DFT results

Q: What does ωB97M-V//ωB97X-D3(BJ) give for Br⁺ elimination from ZnBr2⁺ in vacuum to yield ZnBr (remark: not checked against measurements)?
A: The fragmentation energy at 0 K is 4.73 eV.

Q: What does r2SCAN+rVV10 give for clean monoclinic HfO2(-111) substrate after MoCl5 adsorption (coverage 0.76 per nm², reacted: split into MoCl4 (on Hf and O) and Cl (on Hf), 1 Mo-Cl bond opened) (remark: not checked against measurements; other products may be lower)?
A: The reactive adsorption energy from the gas (negative if exothermic) is -4.79 eV.

Q: What does HSE06 on r2SCAN geometries give for an O atom (bonded to 1 In and 2 Zn; 1.71 Å from the defect) at interstitial H (charge +1; as a hydroxyl; nearest metals Zn at 2.3 Å, Ga at 2.4 Å, Zn at 2.4 Å, In at 2.6 Å and Zn at 2.7 Å) in a-InGaZnO4 (cooling rate 3 K/ps) (remark: such values missed their lab check; a learned potential made the glass)?
A: The C_Q(¹⁷O) is 4.67 MHz.

Q: What does rev-vdW-DF2 give for adsorbed atomic aluminum on Al/Ir-terminated IrAl(110) (1.02 nm² of surface per periodic cell)?
A: The work function at a coverage of 11.7 per nm² is 4.43 eV, the Bader net charge per adsorbed species (mean) at 11.7/nm² is 0.54 e, the work function at a coverage of 13.7 per nm² is 4.40 eV, the Bader net charge per adsorbed species (mean) at 13.7/nm² is 0.46 e, the work function at a coverage of 15.6 per nm² is 4.38 eV and the Bader net charge per adsorbed species (mean) at 15.6/nm² is 0.40 e.